Simulation summary

crystal & space group & case & functional & remark & Bader charge of the Sc atom (defect charge 0) [e] \\
\hline
2H-MoTe2 & P63/mmc & Sc on Mo's site & r2SCAN+rVV10 & this charge state isn't settled & 1.53 \\